DFT results

formula	symmetry	case	method	remark	result
Cl solute at the Σ3 (111)[1-10] STGB in fcc Cu	-	A = 0.66 nm² per solute	RPBE	only its sign in r2SCAN was checked against measurements	Rice-Wang change in the work of separation per solute atom (negative if embrittling) (solute left where the cleavage finds it) -2.91 eV
otherwise hydrogen-covered (000-1) face of 4H-SiC	-	reaction H(g) + NH2* → NH* + H2(g) (abstraction by a radical) at a surface C atom, H adsorbed on a neighboring C atom, simulation cell of 0.98 nm²	HSE06-D3(BJ)//r²SCAN+rVV10 with a ωB97M-V cluster correction	not checked against measurements	adsorption energy before reaction (negative if bound) 0.11 eV; reaction energy (from the separated reactants to the separated products) -0.44 eV; reaction energy (from the separated reactants to the adsorbed products, before desorption) -0.52 eV; desorption energy of the gaseous product 0.08 eV
bare cubic TaN(100), distorted	-	surface Ta atom (bonded to 5 N, and to 2 C of the adsorbate; 0.6 Å below the adsorbate-free surface's top heavy atom) beside intact adsorbed aniline, coverage 0.65 per nm²	PBEsol ΔSCF on r²SCAN+rVV10 geometries	its lab check passed, but had no case like this; the thin slab distorts; the surface is metastable, as it has a lower form; the slab is probably too thin, so it may be 0.4 eV off; its calibration, in a metal, may not carry over	core-level Ta 4f7/2 binding energy (from the Fermi level, calibrated to one measured line) 23.64 eV
Mo(110), with half a layer of O in threefold hollows (2×1)	-	etch step *Mo + *OH + HF(g) → *Mo-F + H2O(g) (HF turning OH into H2O; once the site has reacted with 1 HF), surface unit cell of 1.12 nm²	transition-state theory on RPBE//r²SCAN+rVV10	not checked against measurements; a lower path may exist; the products lie above the transition state	log10 of the rate of crossing the barrier in s⁻¹ (from the gas at 1 Torr, per free site, 25 °C) -1.8; log10 of the rate of crossing the barrier in s⁻¹ (from the gas at 1 Torr, per free site, 250 °C) -0.1; log10 of the rate of crossing the barrier in s⁻¹ (from the gas at 1 Torr, per free site, 600 °C) 0.8; log10 of the rate constant of crossing the barrier in s⁻¹ (from the adsorbed state, 25 °C) 4.7; log10 of the rate constant of crossing the barrier in s⁻¹ (from the adsorbed state, 250 °C) 8.0
electron-impact fragmentation of SnBrI$_2$ gas into the cation SnBrI⁺ and the atomic anion I⁻	-	-	CCSD(T)//ωB97X-D3(BJ)	not checked against measurements	thermochemical threshold energy at 0 K 7.01 eV
P63mc phase of ZnO incorporating 1.2×10²¹ Ti atoms per cm³ in place of 2.78% of its Zn atoms	-	periodically repeated neutral dopants, lattice constants fixed at the undoped r2SCAN values, no SOC	HSE06 on r²SCAN geometries	not checked against measurements	Fermi level above the conduction band edge (undoped host with as many electrons in jellium) 1.751 eV
slab model of the monoclinic ZrO$_2$ (-111) surface (P21/c, free-standing, 5 cation layers)	-	5 H$_2$O adsorbed on each surface per 44 Å² cell	r²SCAN+rVV10	the same calculation in HSE06 missed its lab check; some molecules are loosely bound and turn easily; sensitive to the arrangement of H; the k-mesh can miss a band edge	ionisation energy (from the bulk band edge, mean of both faces) 5.76 eV
ScF$_3$(100), fivefold site	-	reaction Sc* + 3 F* + 3 SiI4(g) → Sc vacancy + ScI3(g) + 3 SiFI3(g) at a top Sc atom (originally bonded to 5 F), surface unit cell of 1.62 nm²	rev-vdW-DF2//r²SCAN+rVV10	r2SCAN+rVV10 missed its lab check on which materials etch; the vacancy's form may be peculiar to r2SCAN+rVV10	overall reaction energy per atom removed 4.37 eV
an isolated pair of neutral N and Kr atoms	-	lowest electronic state found, relative to the separate atoms	scalar-relativistic ωB97M-V	not checked against measurements	interaction energy (0.4 Å apart) 1028.3 eV; interaction energy (0.45 Å apart) 743.6 eV; interaction energy (0.5 Å apart) 551.7 eV; interaction energy (0.6 Å apart) 324.7 eV; interaction energy (0.7 Å apart) 200.4 eV; interaction energy (0.8 Å apart) 123.2 eV
zinc blende SiGe	-	carbon at an interstitial site, an ordered alloy, charge -1, spin 1/2, about Cs symmetry, nucleus: C with 2 Si at 1.78 Å and 1 Ge at 1.88 Å, part of the defect, 1.88 Å from the atom with the most spin	DD-PBE0 on HSE06 geometries	-	net spin on the atom (in its Voronoi cell) 0.016 electrons
gas-phase reaction TaFCl4 → TaFCl3 + Cl	-	-	PBE0-D3(BJ)	-	Ta-Cl distance to the leaving ligand in the reactant 2.314 Å; total Wiberg-Mayer bond order to the leaving ligand 0.97; relaxed force constant of the bond that breaks 237 N/m; Bader charge on the leaving ligand in the reactant -0.57 e; electronic dissociation energy to unrelaxed fragments 475 kJ/mol
Be-doped monoclinic Hf$_{0.5}$Zr$_{0.5}$O$_2$ (P21/c) with Be on 3.12% of cation sites and charge-compensating vacancies on 1.56% of O sites	-	polar-phase (001) in-plane lattice, ε$_∥$ = +2%, this phase in its lowest-energy epitaxial orientation, single quasirandom Zr$_{16}$Hf$_{15}$BeO$_{63}$ supercell	DFT-r2SCAN	not checked against measurements	shortest edge of the pseudocubic cell 5.138 Å; middle edge of the pseudocubic cell 5.150 Å; longest edge of the pseudocubic cell 5.366 Å
gas-phase reaction CH3C(CH2)NCH2 → CH2CNCH2 + CH3	-	-	a collision-limit estimate on PBE0-D3(BJ) with Lindemann falloff	not checked against measurements	log10 of an upper bound on the rate constant in s⁻¹ (300 °C, in 100 Pa of N2) -12.6
(Ca, Hf)-codoped w-AlN with Ca on 8.33% and Hf on 8.33% of cation sites	-	single-domain (0001) epitaxial film, +1% biaxial strain, alloy modeled by one Al$_{40}$Ca$_4$Hf$_4$N$_{48}$ SQS	r²SCAN+rVV10	-	clamped-ion piezoelectric constant e33 -0.41 C/m²; internal-strain part of the piezoelectric constant e33 2.38 C/m²; clamped-ion elastic constant C33 405 GPa
monoclinic (P21/c) HfO2	-	clamped to the polar phase's (001) plane at +1% biaxial strain, in its own lowest orientation	r²SCAN+rVV10	not checked against measurements	mean static permittivity (at fixed strain) 17.9; static permittivity normal to the film (at fixed strain, with its long axis along the film's normal and its twofold axis in the film's plane) 14.8; mean optical permittivity 4.61; lowest principal static permittivity (at fixed strain) 14.5; middle principal static permittivity (at fixed strain) 19.3; highest principal static permittivity (at fixed strain) 20.0
gaseous iBu	-	name: isobutyl radical	PBE0-D3(BJ)//ωB97X-D3(BJ)	not checked against measurements	vertical ionization energy 8.32 eV; adiabatic ionization energy (the cation is rearranged) 6.44 eV; anion vertical detachment energy 0.33 eV
polar orthorhombic (Pca2_1) ZrO$_2$, Si on 6.25% of cation sites, uncompensated O vacancies on 3.12% of O sites	-	zero stress, single Zr$_{30}$Si$_2$O$_{62}$ SQS, homogeneous polarization switching via Pbcm, O ions crossing the cation planes	HSE06 on r²SCAN+rVV10 geometries	not checked against measurements	switching barrier 201.7 meV per formula unit
an O vacancy near the interface of amorphous HfO2 on amorphous In3GaZn2O8	-	0.1 Å into the amorphous HfO2 from interface 1, at a site bonded to 2 Hf + 1 Zn	DFT-r2SCAN	one site in one model; shallow levels aren't counted; a lower structure may be missing	stable charge across the gap of amorphous In3GaZn2O8 2 e
rutile TiO2	P42/mnm	Al on Ti's site next to a vacancy of O, charge +2, spin 1/2, about C1 symmetry, nucleus: Ti with 6 O at 1.80 to 2.20 Å, 2.2 Å from the atom with the most spin	DFT-HSE06	-	net p spin on the atom (in its PAW sphere) -0.002 electrons; net d spin on the atom (in its PAW sphere) -0.010 electrons
Cr-for-Al substitution at the (21-30) 180° domain wall of wurtzite-structure AlN	-	kinked IDB*, kink spacing 2½ cells, migrating by kink motion, charge state 0, one defect per 82 Å² of wall	HSE06 on r²SCAN+rVV10 geometries	not checked against measurements	barrier for the wall to step through the defect (easier direction) 0.841 eV; barrier for the wall to step through the defect (harder direction) 0.851 eV; highest overall climb for the wall to pass the defect (easier direction) 1.242 eV; highest overall climb for the wall to pass the defect (harder direction) 1.282 eV; barrier for the same area of wall without the defect 1.011 eV
amorphous SiO$_2$ with 4.1 OH per 100 Å² of surface	-	reaction O-H* + B2H6 → O-BH2* + BH3* + H2 (with further changes of bonds), 1.45 nm² surface unit cell	ωB97M-V//r²SCAN+rVV10	not checked against measurements; one patch of a glass that a learned potential made; the slab has a lower form	reaction energy (from the separated reactants to the separated products, with the surface annealed) -0.22 eV
β-trisilicon tetranitride	-	carbon-carbon pair (C$_\text{N}$–C$_\text{N}$), charge -1, spin 1/2, on the N site with 3 Si at a mean 1.73 Å and the N site with 3 Si at a mean 1.73 Å, about C3h symmetry, nucleus: Si with 4 N at 1.73 Å, 3.88 Å from the atom with the most spin, mean of 3 alike	PBEsol on HSE06 geometries	this charge is never the stable one	net spin on the atom (in its Voronoi cell) 0.000 electrons
cubic yttrium sesquioxide	#206	carbon at an interstitial site, minimum-energy geometry along the jump path	DFT-r2SCAN	a rival form or path lies close; an unsure charge correction; not checked against measurements	relaxation volume (charge +4, Fermi level at the valence band top) 17.7 Å³; relaxation volume (charge +4, Fermi level at the conduction band bottom) 35.1 Å³
WF6 adsorbed on fluorinated α-Al2O3(0001), with 15.3 bridging F per nm²	-	coverage 0.73 per nm², intact	r²SCAN+rVV10	-	deformation energy of the surface 0.00 eV; deformation energy of the adsorbate 0.00 eV; interaction energy of the deformed adsorbate and surface -0.28 eV; nonlocal dispersion term of the adsorption energy -0.21 eV